Computed values

LAK on r²SCAN geometries run on non-crystalline In-Ga oxide of metal composition In:Ga = 1:2, Ga atom (bonded to 4 O; 3.07 Å from the defect) at interstitial H (charge +1; as a hydroxyl; nearest metals Ga at 2.4 Å, In at 2.8 Å, Ga at 2.8 Å, In at 3.0 Å and Ga at 3.1 Å) (remark: such values missed their lab check; a learned potential made the glass) finished: NQCC C_Q for Ga-71 = -11.3 MHz